According to r²SCAN, hexagonal NiPt intermetallic in #187 has a mean Bader basin volume (Ni) of 10.6 Å³ and a mean Bader basin volume (Pt) of 16.0 Å³.